First-principles data

With r2SCAN, we obtain for tetragonal Hf4CoP (space group P4/mcc) a formation energy of -0.61 eV per atom.